DFT results

Ba3Nb4O12 [Im-3m] by HSE06 (remark: without scattering by electrons; metallic, and in good metals electrons carry most of the heat; the lattice part leaves out scattering by electrons, so may be too high) -> r²SCAN Wiedemann-Franz electronic thermal conductivity κ$_{el}$ at room temperature 39.00 W/(m·K), lattice thermal conductivity along the a axis at room temperature from the Boltzmann transport equation with HSE06 8.93 W/(m·K), BTE-calculated LTC along the b axis at room temperature using HSE06 8.93 W/(m·K), lattice part of the thermal conductivity parallel to c at room temperature (Boltzmann transport theory, HSE06 hybrid DFT) 8.93 W/(m·K), average isotopically pure lattice thermal conductivity at room temperature (BTE, HSE06) 8.96 W/(m·K), κ$_{ph}$ at room temperature along the most thermally conductive direction, from the BTE at the HSE06 level 8.93 W/(m·K)
Sc$_{2}$SiTe [R$\bar{3}$m, no. 166] by Boltzmann equation in r2SCAN (remark: without scattering by electrons; metallic, and in good metals electrons carry most of the heat; the lattice part leaves out scattering by electrons, so may be too high) -> r²SCAN Wiedemann-Franz electronic thermal conductivity κ$_{el}$ at room temperature 34.00 W/(m·K), lattice thermal conductivity anisotropy ratio κ$_{max}$/κ$_{min}$ at room temperature (BTE, r2SCAN) 1.03, lattice thermal conductivity along the least conductive direction at room temperature (r2SCAN) 8.70 W/(m·K), average lattice thermal conductivity at room temperature from the Boltzmann transport equation with r2SCAN 8.94 W/(m·K)
Hf2AlN MAX phase [P63/mmc] by Boltzmann equation in the hybrid HSE06 (remark: without scattering by electrons; metallic, and in good metals electrons carry most of the heat; the lattice part leaves out scattering by electrons, so may be too high) -> r²SCAN Wiedemann-Franz electronic thermal conductivity κ$_{el}$ at room temperature 40.00 W/(m·K), κ$_{ph}$ anisotropy ratio (max/min, 300 K, HSE06-BTE) 1.97, lowest principal lattice thermal conductivity (LTC) at room temperature from an HSE06 phonon BTE calculation 16.67 W/(m·K), average lattice thermal conductivity at room temperature from the Boltzmann transport equation (HSE06) 27.49 W/(m·K), average lattice thermal conductivity at room temperature for a grain size of 50 nm (HSE06) 10.3 W/(m·K)
AsCuGeTe [R3m, no. 160] by Boltzmann equation in the hybrid HSE06 (remark: without scattering by electrons; metallic, and in good metals electrons carry most of the heat; the lattice part leaves out scattering by electrons, so may be too high) -> r²SCAN Wiedemann-Franz electronic thermal conductivity κ$_{el}$ at room temperature 15.00 W/(m·K), κ$_{ph}$ anisotropy ratio (max/min, 300 K, HSE06-BTE) 1.21, lowest principal lattice thermal conductivity (LTC) at room temperature from an HSE06 phonon BTE calculation 10.61 W/(m·K), directionally averaged HSE06 κ$_{L}$ at room temperature 12.12 W/(m·K)
HfTe$_{4}$ [P4/mcc, no. 124] by Boltzmann equation in r2SCAN (remark: without scattering by electrons; metallic, and in good metals electrons carry most of the heat; the lattice part leaves out scattering by electrons, so may be too high) -> r²SCAN Wiedemann-Franz electronic thermal conductivity κ$_{el}$ at room temperature 9.30 W/(m·K), lattice thermal conductivity anisotropy ratio κ$_{max}$/κ$_{min}$ at room temperature (BTE, r2SCAN) 1.63, lowest directional κ$_{L}$ at room temperature (r2SCAN, phonon BTE) 2.45 W/(m·K), average lattice thermal conductivity at room temperature from the Boltzmann transport equation with r2SCAN 2.97 W/(m·K), r2SCAN orientationally averaged lattice thermal conductivity κ$_{lat}$ for 20 nm grains at room temperature 1.13 W/(m·K)
Sc2SiS [Cmcm] by Boltzmann equation in the hybrid HSE06 (remark: without scattering by electrons; metallic, and in good metals electrons carry most of the heat; the lattice part leaves out scattering by electrons, so may be too high) -> r²SCAN Wiedemann-Franz electronic thermal conductivity κ$_{el}$ at room temperature 19.00 W/(m·K), lattice thermal conductivity anisotropy κ$_{max}$/κ$_{min}$ at room temperature (HSE06) 2.39, smallest principal value of the lattice thermal conductivity tensor at room temperature (HSE06) 8.94 W/(m·K), average lattice thermal conductivity at room temperature from the Boltzmann transport equation (HSE06) 16.61 W/(m·K)
N$_{2}$Nb$_{3}$ [R$\bar{3}$c, no. 167] by r2SCAN (remark: without scattering by electrons; metallic, and in good metals electrons carry most of the heat; the lattice part leaves out scattering by electrons, so may be too high) -> electronic thermal conductivity from the Wiedemann–Franz law at room temperature 16.00 W/(m·K), r2SCAN-BTE κ$_{l}$ ∥ a at room temperature 57.94 W/(m·K), component of the lattice thermal conductivity tensor along b at room temperature (DFT-r2SCAN, BTE) 57.94 W/(m·K), c-axis κ$_{lat}$ at room temperature from first-principles Boltzmann transport (r²SCAN) 57.30 W/(m·K), direction-averaged phonon thermal conductivity of the isotopically pure crystal at room temperature from the Boltzmann transport equation with r2SCAN 57.78 W/(m·K), r2SCAN Boltzmann-transport lattice thermal conductivity κ$_{l}$ along the best-conducting direction at room temperature 57.94 W/(m·K)
Cu$_{3}$GaS$_{4}$ [I$\bar{4}$2m, no. 121] by r2SCAN (remark: without scattering by electrons; metallic, and in good metals electrons carry most of the heat; the lattice part leaves out scattering by electrons, so may be too high) -> electronic thermal conductivity from the Wiedemann–Franz law at room temperature 26.00 W/(m·K), r2SCAN-BTE κ$_{l}$ ∥ a at room temperature 20.91 W/(m·K), component of the lattice thermal conductivity tensor along b at room temperature (DFT-r2SCAN, BTE) 20.91 W/(m·K), c-axis κ$_{lat}$ at room temperature from first-principles Boltzmann transport (r²SCAN) 22.43 W/(m·K), direction-averaged phonon thermal conductivity of the isotopically pure crystal at room temperature from the Boltzmann transport equation with r2SCAN 21.80 W/(m·K), r2SCAN Boltzmann-transport lattice thermal conductivity κ$_{l}$ along the best-conducting direction at room temperature 22.43 W/(m·K)